Simulation summary

Task: estimate the r2SCAN result for the bound H–vacancy pair, with the vacancy on the N site, in WN in Pm-3m (H next to 4 W) (remark: rough, from a coarse k-mesh).
Answer: relaxation volume 1.0 Å³

Q: What does r2SCAN give for Al in the Σ5 (001) twist grain boundary of FCC Rh (one solute atom per 0.72 nm²) (remark: not checked against measurements)?
A: The free-surface segregation energy from a substitutional site in bulk Rh (negative if bound) (solute at its most stable site on either fracture surface) is -0.16 eV.

Q: What does HSE06 on r²SCAN+rVV10 geometries give for a free-standing (100) film of 8 cation layers cut from antipolar orthorhombic (Pbca) Hf0.5Zr0.5O2 (indexed on a 10.0 × 5.2 × 5.1 Å cell, Hf and Zr in alternate planes, bare) (remark: not checked against measurements; the k-mesh can miss a band edge)?
A: The electron affinity (from the bulk band edge, mean of both faces) is 2.96 eV.

Q: What does PBEsol on HSE06 geometries give for Sb on Si's site next to a vacancy of Si in diamond cubic Si in Fd-3m (charge -2, spin 1/2, about D3d symmetry, nucleus: Si with 4 Si at 2.35 to 2.36 Å, 3.92 Å from the atom with the most spin, mean of 12 alike) (remark: probably depends on the cell's size; sensitive to the k-mesh)?
A: The net spin on the atom (in its Voronoi cell) is 0.006 electrons.

Q: What does r²SCAN with HSE06 band edges give for Al on Si's site in α-quartz SiO2 in P3221 (remark: a further charge may be stable; this method missed its lab check)?
A: The highest stable charge is 0.00 e and the lowest stable charge is -1 e.

Task: estimate the B2GP-PLYP-D3(BJ)//ωB97X-D3(BJ) result for the gas-phase ion-pair formation e⁻ + GaCp → Ga⁺ + Cp⁻ + e⁻ (remark: not checked against measurements).
Answer: thermochemical threshold energy at 0 K 7.85 eV

Task: estimate the PBEsol result for perovskite BaSnO3 ((111) film at 0% biaxial strain, space group R-3c, pseudocubic axes a ≤ b ≤ c, single domain at 0 K and fixed strain) (remark: not checked against measurements; its symmetry isn't settled; the gap is narrow, which makes responses unsure).
Answer: mean static permittivity 21.4, static permittivity normal to the film 22.2, static permittivity along a 21.4, static permittivity along b 21.4 and static permittivity along c 21.4

Q: What does ωB97M-V/C-PCM//B3LYP-D4 give for the bond-cleaving attack of HF, accompanied by AcOH, on the Si–N bond of the Si3N4 cluster model Si(NHSiH3)2F-NHSiH3 in water (3 further explicit waters, etchant at 1 mol/L, its parts already together, an alternative to the lowest path found, associative path) (remark: this method missed its lab check; ωB97M-V's Si-N barriers are far below those from measured etch rates)?
A: The Gibbs energy barrier at 25 °C (largest rise from the reactants or any minimum reached first) is 54.3 kJ/mol.

Q: What does DD-r²SCAN give for Fe on Hf's site in monoclinic HfO2 in P21/c (net spin 5 μB at charge +1 and 4 μB at charge 0) (remark: the spin is unsure; a lower electronic state was found; such values missed their lab check)?
A: The effective phonon energy (charge +1, along the +1/0 configuration coordinate) is 27 meV, the relaxation energy (charge 0, from the geometry of charge +1) is 1.37 eV, the Huang Rhys factor (charge 0, from the geometry of charge +1) is 41, the effective phonon energy (charge 0, along the +1/0 configuration coordinate) is 29 meV and the emission width at 0 K (electron capture at charge +1) is 0.54 eV.

Task: estimate the r²SCAN+rVV10//rev-vdW-DF2 result for the elementary step Co(CO)4* + * → Co(CO)3* + CO* on Co(0001) (remark: the same calculation in rev-vdW-DF2 missed its lab check; a ligand is bound by another atom than usual; its magnetic state may differ from rev-vdW-DF2's; it probably has a faster way to split; further bonds break past the saddle).
Answer: activation barrier from the adsorbed reactant 0.13 eV

Task: estimate the DD-PBE0 result for the self-trapped-hole peroxide state (q = +2) in a-In-Ga-Zn-O with In:Ga:Zn = 1:2:1 (Fermi level at the conduction band minimum, against the perfect film) (remark: a learned potential made the glass; not checked against measurements, and a related check on crystals missed).
Answer: standard deviation over sites at the top of the valence band of the formation energy (charge +2) 0.47 eV

Q: What does ωB97X-D3(BJ) give for gaseous Zr(C2H5)F3?
A: The dipole moment is 1.43 D.

Task: estimate the PBEsol result for interstitial B at the Σ7 (321)[-111] symmetric tilt grain boundary in CsCl-type RuAl (one solute atom per 1.00 nm²) (remark: not checked against measurements).
Answer: Rice-Wang change in the work of separation per solute atom (negative if embrittling) (solute at its most stable site on either fracture surface) -0.24 eV

Q: What does r2SCAN give for polar orthorhombic (Pca21) HfO2 with Y on 6.25% of the cation sites and Nb on 6.25% of the cation sites (stress-free, one quasi-random Hf28Y2Nb2O64 cell, lowest unconstrained path found for polarization reversal in 32 formula units) (remark: not checked against measurements)?
A: The switching barrier is 61.3 meV per formula unit.

Q: What does HSE06-D3//r²SCAN+rVV10 give for NMe3 adsorbed on bare monoclinic WO3(001) (coverage 0.92 per nm², intact)?
A: The adsorption energy (negative if bound) is -1.16 eV.

Task: estimate the r²SCAN+rVV10 result for an isolated slab with 6 metal-atom layers built from bulk P42/nmc HfO2 in the (101) orientation (indexed on a 3.6 × 3.6 × 5.2 Å cell, 1×2 cell, bare, doped with 2 Y for Hf and 1 O vacancy per 89 Å² cell, dopants in the middle layers) (remark: not checked against measurements; the doped film is only metastable).
Answer: mean effective coordination number of Y 7.85, mean bond length of Y 2.328 Å, mean Bader charge of Y 2.26 e, shortest distance from Y to Y 7.20 Å, shortest distance from Y to O vacancy 4.09 Å and mean change in the bond vectors far from the dopants 0.16 Å

Task: estimate the PBEsol (partly with r²SCAN force constants) + T-matrix and Boltzmann transport result for W on Al's site in wurtzite AlN in P63mc (charge +3, no free-carrier scattering, averaged over directions) (remark: the same calculation in r2SCAN missed its lab check on dopants that give free carriers; the defect's scattering is probably a little low).
Answer: lattice thermal conductivity at 300 K (1e17 defects/cm³) 310 W/(m K), lattice thermal conductivity at 300 K (1e18 defects/cm³) 289 W/(m K), lattice thermal conductivity at 300 K (1e19 defects/cm³) 206 W/(m K) and lattice thermal conductivity at 300 K (1e20 defects/cm³) 80.0 W/(m K)

Q: What does rev-vdW-DF2 give for Ta(CH3O)(NH3)(ads) → Ta(CH3O)(ads) + NH3(ads) on ε-TaN(10-11) (N termination) (remark: this method puts whole depositions too far uphill)?
A: The reaction energy (each species adsorbed separately) is -0.45 eV.

Q: What does ωB97M(2)//PBE0-D3(BJ) give for the gas-phase reaction Ta(NtBu)(NMe2)3 + H2O → Ta(NtBu)(NMe2)2(OH) + HNMe2 (remark: not checked against measurements)?
A: The reaction enthalpy at 298 K is -43.1 kJ/mol.

Q: What does scalar-relativistic r²SCAN give for the isolated neutral As–Te diatomic system (lowest electronic state found, positive if the Te end is positive) (remark: the basis may hold a barely bound electron too tightly)?
A: The dipole moment (0.4 Å apart) is -0.52 D.

Q: What does r2SCAN give for the coincidence interface of Al3Sc(111) with N-terminated TiN(111) (matched at 1:4 surface cells, rotated by 0°, TiN strained by -3.4% and -3.4%) (remark: an idealized interface; the partner is strained, as a thick film wouldn't be)?
A: The shortest Al-N distance across the interface is 1.98 Å, the shortest Al-Ti distance across the interface is 2.95 Å, the shortest Sc-N distance across the interface is 2.16 Å and the shortest Sc-Ti distance across the interface is 3.10 Å.

Q: What does harmonic transition-state theory on optB88-vdW//rev-vdW-DF2 give for the splitting of surface-bound CH2NH into surface-bound CHNH and one hydrogen adatom on the (001) face of beta-Mo2N terminated by molybdenum and nitrogen (remark: the same calculation in rev-vdW-DF2 missed its lab check on barriers)?
A: The log10 of the forward rate constant in s⁻¹ (200 °C) is 9.6, the log10 of the forward rate constant in s⁻¹ (300 °C) is 10.2, the log10 of the forward rate constant in s⁻¹ (400 °C) is 10.6, the log10 of the backward rate constant in s⁻¹ (300 °C, per site at unit coverages) is 8.8 and the log10 of the reaction probability per collision from the gas (300 °C) is 0.0.

Task: estimate the ωB97M(2)//PBE0-D3(BJ) result for the gas-phase reaction TaCl3(OiPr)2 → TaCl2(OiPr)2 + Cl.
Answer: bond dissociation enthalpy at 298 K 411.1 kJ/mol

Q: What does scalar-relativistic r²SCAN give for the isolated neutral Y–Xe diatomic system (lowest electronic state found, the interaction energy over the bare nuclei's repulsion) (remark: not checked against measurements)?
A: The screening function (2.4 Å apart) is 0.000190, the screening function (2.6 Å apart) is 0.000103, the screening function (2.8 Å apart) is 5.58e-05, the screening function (3 Å apart) is 3.07e-05, the screening function (3.25 Å apart) is 1.48e-05 and the screening function (3.5 Å apart) is 6.91e-06.

Task: estimate the TASK result for a Si dangling bond (backed by two Si and one O) near the interface of Hf0.5Zr0.5O2/SiO2 on Si(001) (0.6 Å into the Si from interface 1, the upper (001) face of Si against SiO2) (remark: one site in one model; the same calculation in HSE06 failed its lab check).
Answer: transition level above valence band of Si (+1/0) 0.18 eV

Task: estimate the LAK on r²SCAN geometries result for an O vacancy (charge +1; the missing O was bonded to 4 Zn; nearest metals Zn at 1.8 Å, Zn at 1.9 Å, Zn at 2.0 Å, Zn at 2.3 Å and Ga at 3.5 Å) in amorphous 1:1:4 indium-gallium-zinc oxide (remark: not checked against measurements; a learned potential made the glass; this form is never the stable one in HSE06).
Answer: standard deviation of the whole ESR pattern from In, Ga and H hyperfine splittings 2.6 mT, standard deviation of the whole ESR pattern from In, Ga and H hyperfine splittings (without the nucleus that adds most) 1.3 mT and participation ratio of the spin (as a share of a cell of about 160 atoms) 0.085

Task: estimate the LAK on r²SCAN geometries result for an In atom (neighbours O at 2.09, 2.19, 2.21, 2.26, 2.32 and 2.34 Å; nearest metal Zn at 3.00 Å; 5.55 Å from the defect) at an O vacancy (charge +1; the missing O was bonded to 1 In, 1 Ga and 1 Zn; nearest metals In at 2.1 Å, Ga at 2.2 Å, Zn at 2.4 Å, Zn at 3.2 Å and Ga at 3.2 Å) in amorphous In-Ga-Zn oxide (In:Ga:Zn = 1:3:6) (remark: a learned potential made the glass; it may ionize in a larger cell; this form is never the stable one in HSE06).
Answer: net s spin on the atom (in its PAW sphere) 0.006 electrons, net p spin on the atom (in its PAW sphere) 0.003 electrons and net d spin on the atom (in its PAW sphere) 0.000 electrons

Q: What does r2SCAN give for an O atom (bonded to 4 In at 2.11 to 2.29 Å) in a-In2O3 (defect-free, quenched sample 3) (remark: such values missed their lab check; a learned potential made the glass; the sign means little, as η is near 1)?
A: The quadrupole coupling C_Q of ¹⁷O is 2.86 MHz and the field-gradient asymmetry η is 0.95.

Task: estimate the ωB97X-D3(BJ) result for gaseous ZnMe(CH2tBu)⁺ (doublet, cation of: methyl(neopentyl)zinc).
Answer: shortest Zn-C distance (center to ligand) 1.952 Å, longest Zn-C distance (center to ligand) 2.137 Å and C-Zn-C angle 175 degrees

Task: estimate the r2SCAN result for a Ga atom (neighbours O at 1.84, 1.87 and 1.90 Å; nearest metal Ga at 3.07 Å; 1.71 Å from the defect) with the most spin in its sphere at an O vacancy holding one H (charge 0; as H on metal; the missing O was bonded to 3 Ga; nearest metals Ga at 1.7 Å, Ga at 1.9 Å, Ga at 2.5 Å, Ga at 3.3 Å and Ga at 3.3 Å) in a-Ga2O3 (remark: not checked against measurements; a learned potential made the glass; this method's Ga and In couplings were 30 to 70% too small in two measured radicals; the isotropic part lacks core polarization; this form is never the stable one in HSE06).
Answer: isotropic ⁶⁹Ga hyperfine coupling 3974 MHz, principal ⁶⁹Ga hyperfine value (smallest in size) 3888 MHz, principal ⁶⁹Ga hyperfine value (middle in size) 3888 MHz and principal ⁶⁹Ga hyperfine value (largest in size) 4145 MHz

Task: estimate the r²SCAN+rVV10 on r²SCAN geometries result for an interstitial Ca solute atom in hydrogenated amorphous silicon carbonitride SiCN:H (39% H) (charge 0, mean over cells' lowest sites) (remark: not checked against measurements; the glass is a bond-switching model).
Answer: solution energy (against bulk Ca) -0.87 eV and solution energy (against a free Ca atom) -3.11 eV

Q: What does LAK on r²SCAN geometries give for a Zn atom (bonded to 4 O at 1.97 to 2.03 Å) in a-InGaZnO4 (low density, 4.75 g/cc) (defect-free, quenched sample 4) (remark: such values missed their lab check; a learned potential made the glass; the sign means little, as η is near 1)?
A: The quadrupole coupling C_Q of ⁶⁷Zn is 19.0 MHz.